Q: What does rev-vdW-DF2 give for N₂ on PF₃-precovered Ru(0001) (2.9 PF₃/nm²) (1.02 nm² cell)?
A: The smallest bond length between N of the adsorbate and Ru of the surface is 1.98 angstrom and the r(N–N) within the adsorbate is 1.12 angstrom.

Task: estimate the HSE06 ΔSCF on r2SCAN geometries result for a Zn atom (with a share of the trapped electrons; neighbours O at 1.95, 1.96 and 2.01 Å; nearest metal In at 2.65 Å; 2.09 Å from the defect) at an O vacancy (charge 0; the missing O was bonded to 2 In and 2 Zn; nearest metals In at 1.7 Å, Zn at 2.1 Å, Zn at 2.4 Å, In at 2.6 Å and Zn at 3.2 Å) in amorphous In-Zn-O with In:Zn = 1:2 (remark: not checked against measurements; a learned potential made the glass; it may ionize in a larger cell).
Answer: Zn 2p XPS binding energy shift vs. the mean over Zn atoms in the defect-free film -0.22 eV

Task: estimate the GGA-PBEsol result for a 3-atom Re cluster on bare AlN(10-10) (lowest form found, unreacted with the surface) (remark: the same calculation in r2SCAN+rVV10 missed its lab check; a cluster changed between flat and heaped in this method).
Answer: binding energy per atom relative to isolated adatoms (positive = bound) 2.06 eV, E_(N−1) + E1 − EN (adsorbed clusters and isolated adatom) 2.68 eV, excess energy per atom relative to the bulk metal 3.32 eV and cohesive energy per atom of the adsorbed cluster, including its bonding to the surface, vs. free atoms (positive = bound) 5.46 eV

Q: What does optB88-vdW//rev-vdW-DF2 give for the reaction Al(CH3)2Cl* → Al(CH3)2* + Cl* on Al/Cu-terminated η2-CuAl(001) (axes b < c < a) (remark: the same calculation in rev-vdW-DF2 missed its lab check)?
A: The forward activation barrier from the adsorbed reactant is 0.44 eV and the transition-state energy referenced to the vapor-phase reactant is -1.21 eV.

Task: estimate the r2SCAN+rVV10 on rev-vdW-DF2 geometries result for an ordered monolayer of the sulfonic acid C6H6O3S (R-SO3H → RSO3* + ½ H2, R = phenyl) on pristine Cu(100) (remark: this kind of calculation missed its lab check).
Answer: energetically most favorable coverage on a per-molecule basis (out of 3.94, 4.51 and 5.26) 3.94 molecules/nm²

Q: What does HSE06 on r2SCAN+rVV10 geometries give for polar orthorhombic ZrO₂ with Sn substituting for 6.25% of the cations ((001) film at +2% biaxial strain, one quasi-random Zr30Sn2O64 cell, lowest unconstrained path found for polarization reversal in 32 formula units) (remark: not checked against measurements; the path passes a structure below both polar states; its saddle is one of uniform reversal)?
A: The energy barrier for polarization reversal is 2.2 meV per formula unit.

Task: estimate the HSE result for an O atom (bonded to 3 Zr at 1.96 to 2.27 Å; 1.7 Å from the defect's centre; 0.5 Å into the amorphous ZrO2 from the interface) at an O vacancy (charge +2; 0.9 Å into the amorphous Al2O3 from the interface) in a stack of amorphous ZrO₂/amorphous Al₂O₃ heterostructure (remark: one small model of the interface; includes a wider rearrangement of the stack; atoms move off their sites).
Answer: ground-state IAO charge of O -0.74 e

Q: What does rev-vdW-DF2 give for the band of the bend of OH bonded to Ga and In (the lower in wavenumber of 2 such; one mode per cell) at the reacting site after the step O-H* + O-Si(SiCl3)Cl2* → (O)2Si(SiCl3)Cl* + HCl (earlier: Si2Cl6 binds at O-H and loses Cl as HCl; SiCl3 = trichlorosilyl) on a-InGaZnO₄ terminated by OH at an areal density of 6.9 nm⁻² (1.2 nm² cell) (remark: such values missed their lab check in r2SCAN+rVV10; one small patch, and a learned potential made the glass; the product may have lower forms; less sure, as it couples to atoms that were held)?
A: The harmonic normal-mode frequency is 473 cm-1.